Calculated properties

When the reaction Zr-O + HBr → Zr-Br + H-O of one molecule with one Zr-O bond in Zr2Al2O7 with an amorphous structure (at a typical 2.19 Å Zr–O bond (attacked Zr with CN = 7 to O, leaving O bound to 1 Al + 3 Zr, angles 101°, 105° and 114° to the bond), at the saddle point) is calculated with r2SCAN+rVV10 (remark: a learned potential made the glass; other bonds change too; the highest of 2 saddles; the attacked bond doesn't fully break), the net atomic charge on the attacked Zr (Bader) is 2.58 e, the Bader charge on the leaving O atom is -1.46 e, the atoms-in-molecules (AIM) net charge of the molecule's bromine is -0.20 e and the Bader effective charge of the H atom that undergoes transfer is 0.07 e.
When the reaction Zr-O + NH3 → Zr-NH2 + H-O of one molecule with one Zr-O bond in ZrSiO4 with an amorphous structure (one representative 2.19 Å bond, the attacked zirconium having 7 O neighbours and the leaving O having 1 Si and 2 Zr neighbours at 102° and 105° from the bond, in the reacted configuration) is calculated with r2SCAN+rVV10 (remark: a learned potential made the glass; other bonds change too), the net atomic charge on the attacked Zr (Bader) is 2.59 e, the Bader charge on the leaving O atom is -1.49 e, the atoms-in-molecules (AIM) net charge of the molecule's nitrogen is -1.42 e and the Bader effective charge of the H atom that undergoes transfer is 0.68 e.
We ran r2SCAN+rVV10 on the reaction Zr-O + HBr → Zr-Br + H-O of one molecule with one Zr-O bond in ZrO2 with an amorphous structure (product state for one 1.94 Å Zr–O bond chosen for a low-energy transition state, attacked Zr bonded to 6 O, leaving O bonded to 2 Zr with a bond angle of 150°) (remark: a learned potential made the glass; other bonds change too; the molecule falls apart with no barrier; the attacked bond doesn't fully break) and found that its net atomic charge on the attacked Zr (Bader) is 2.66 e, its Bader charge on the leaving O atom is -1.33 e, its atoms-in-molecules (AIM) net charge of the molecule's bromine is -0.63 e and its Bader effective charge of the H atom that undergoes transfer is 0.65 e.